Simulation summary

Sr₃Ag₃Zn₇Ga in P-1, middle pair by HSE12s → density of states within about 0.4 eV of the Fermi energy 0.386 states/eV per atom
V₃Mo₅ in Im-3m, neutral Va_Mo (next to 8 Mo), 32-atom cell by hybrid DFT (HSE06) → density of states within about 0.4 eV of the Fermi energy 0.601 states/eV per atom
MgFeRhPt in F-43m by DFT (r2SCAN) → net spin moment 1.09 μB per atom
SnAu, thin (110)-oriented layer, about 15 Å thick by DFT-PBEsol → density of states within about 0.2 eV of the Fermi energy 0.444 states/eV per atom
SrHfIr₂Al in I-4m2, Zr_Hf, 1 in 5 by DFT (r2SCAN) → lattice parameter along the a axis 4.278 Å, lattice parameter c 11.37 Å, ⟨d⟩ from the doped site to its 4 NNs 2.642 Å, relative change in volume per atom 0.218 %
Pt₂PdAu₉ in P4/mmm by TM → density of states within about 0.4 eV of the Fermi energy 0.433 states/eV per atom
FeCo₂Ni₅ in Cmmm by DFT-PBEsol → density of states within about 0.4 eV of the Fermi energy 1.189 states/eV per atom, electron spin polarization in an energy window around E_F -62.79 %, G_H 111.3 GPa, VRH-averaged elastic modulus E 287.6 GPa, highest zone-center phonon frequency of the computed cell 287.7 1/cm, largest atomic spin magnetic moment 2.631 μB
CsVI₃ in P6₃/mmc, (10-10) surface plane, 13.8 Å film by mBEEF (remark: not the ground state) → net spin moment 0.60 μB per atom
Ti₂CuAl₃ in P6₃/mmc by DFT (r2SCAN) (remark: doubtful) → formation energy -0.45 eV per atom
Pd2P in Cmc21 by hybrid DFT (HSE06) → calculated bandgap energy 0.00 eV
Zn₃Al₂Sn₃N₈ in P-4, neutral Vac_Sn (site 2 of 2), 32-atom cell by DFT (r2SCAN) (remark: doubtful) → total magnetic moment per cell 4 μB, largest atomic spin magnetic moment 0.600 μB
alpha-Ga₂O₃, Re_Ga, 1 in 16 by DFT (LDA) → total magnetic moment per cell 2.074 μB
Mg₆VFeO₈ in P4/mmm by DFT (r2SCAN) → lattice parameter along the a axis 4.220 Å, lattice parameter c 8.549 Å
ordered Hg₀.₂₅Zn₀.₇₅Se₀.₅Te₀.₅ in R3m, Fe_Zn (site 2 of 3), 1 in 12 by hybrid DFT (HSE06) → calculated largest E_g near the Fermi energy 0.483 eV, calculated occupied-unoccupied gap 0.483 eV, total magnetic moment per cell 4 μB, largest atomic spin magnetic moment 3.573 μB
Ca₄La in R-3m, neutral Vac_La, 35-atom cell, Ca-rich by DFT (r2SCAN) → energy of formation 1.33 eV
NaTbSe₂ in R-3m, (11-20) surface plane, 8.2 Å film by DFT-PBEsol → γ_surf 0.74 J/m^2